First-principles data

gaseous ZnH(SiH3)⁺, doublet, cation of: hydrido(silyl)zinc | ωB97X-D3(BJ) | Hirshfeld charge on the Zn atom 0.59 e | Hirshfeld charge on the lone H on the central Zn -0.02 e | Hirshfeld charge on the silyl ligand 0.43 e | Hirshfeld spin population on the Zn atom 0.27 | Hirshfeld spin population on the lone H on the central Zn 0.18 | Hirshfeld spin population on the silyl ligand 0.55
the aqueous equilibrium [Zn(H2O)6]²⁺ + CH3S⁻ ⇌ [Zn(CH3S)(H2O)4]⁺ + 2 H2O, ligand, in any protonation state: methanethiolate | LC-ωPBE-D3(BJ)/SMD//B3LYP-D4 with no outer waters (remark: the same calculation in ωB97M-V/SMD missed its lab check; the method's mean absolute error on like measurements is 8.8 log units) | log10 of the binding constant at 25 °C 18.1
dissociation of an isolated CHF2CF2CH2F molecule into CHF2CF2CH2 and F⁻ upon capture of a free electron, parent molecule: 1,1,2,2,3-pentafluoropropane | B2GP-PLYP-D3(BJ)//ωB97X-D3(BJ) (remark: not checked against measurements) | thermochemical threshold energy at 0 K 1.23 eV
clean m-HfO2(-111) surface with an adsorbed Pd_2 cluster, lowest form found, unreacted with the surface | DFT (PBEsol) (remark: the same calculation in r2SCAN+rVV10 missed its lab check) | binding energy per atom against isolated adatoms (positive if bound) 0.14 eV | energy to detach one atom as an isolated adatom 0.27 eV | energy per atom relative to the bulk metal 2.00 eV | binding energy per atom against free atoms (positive if bound) 2.44 eV
cubic BAs (space group F-43m), Ta on B's site | r2SCAN with HSE06 band edges (remark: unreliable, as a larger cell changes the relaxation energy greatly) | mean phonon energy (electron capture at charge +1) 45 meV
Zr (space group P63/mmc), Co migration by the interstitial mechanism | DFT (r2SCAN) (remark: not checked against measurements; a lower path may be missing; activation energies built on it missed their lab check) | migration barrier (along [001]) 0.31 eV | migration barrier (in all three dimensions) 0.33 eV
superlattice built from repeated rutile TiO2/GeO2 (110) bilayers, 2 and 2 cation planes in turn, stress-free, space group Pmma, the ideal rutile cell's axes a ≤ b | PBEsol on r2SCAN+rVV10 geometries (remark: this method missed its lab check) | optical permittivity along a 5.71 | optical permittivity along b 5.71 | optical permittivity along c 6.79
monocation [Ga(SO3)(H2O)5]⁺ in water solution, octahedral, singlet, ligand bound by 1 O; ligand, in any protonation state: sulfite | B3LYP-D4/C-PCM with no outer waters | bond length from Ga to the ligand's O 1.915 Å | shortest bond length from Ga to water 2.001 Å | longest bond length from Ga to water 2.034 Å
TiO2 with a rutile-type crystal structure, (111) film clamped to the lattice of RuO2, space group Cm, the ideal rutile cell's axes a ≤ b, single domain at 0 K and fixed strain | DFT (PBEsol) (remark: the same calculation in r2SCAN+rVV10 missed its lab check; its symmetry isn't settled; undoped rutile TiO2 comes out much too soft) | permittivity between fields of ±1 MV/cm (normal to the film) 402 | polarization induced by 1 MV/cm (normal to the film, in the stiffer sense) 35.35 μC/cm² | energy density stored at 1 MV/cm (normal to the film, in the stiffer sense) 17.88 J/cm³
gaseous GeOI2, name: diiodooxogermanium | ωB97M-V//ωB97X-D3(BJ) (remark: not checked against measurements) | adiabatic ionization energy 9.47 eV | adiabatic electron affinity 2.77 eV
pristine Mo(110), C atom (bonded to 3 H and C; one of 2 alike) of intact adsorbed AlMe2(OiPr), coverage 0.89 per nm² | RPBE ΔSCF on r2SCAN+rVV10 geometries (remark: not checked against measurements; at best metastable, as a reacted form is lower) | core-level C 1s binding-energy shift (relative to C bonded to 3 H and C in gaseous AlMe2(OiPr), after adding the adsorbate-free surface's work function) -0.88 eV
(0001)-oriented 4H-SiC whose topmost Si atoms each carry one chemisorbed H, reaction Si-H* + HfCl4 → Si-Cl* + HfHCl3, 0.98 nm² cell, gas at 10 Pa | transition-state theory on rev-vdW-DF2//r2SCAN+rVV10 (remark: this method missed its lab check on sticking probabilities; on the hexagonally stacked one of this polytype's two terraces) | Arrhenius activation energy of the reaction from the adsorbed state (250 °C) 1.56 eV | log10 of the rate constant of the reaction from the adsorbed state in s⁻¹ (250 °C) -3.3 | log10 of the reaction probability per collision (250 °C) -17.5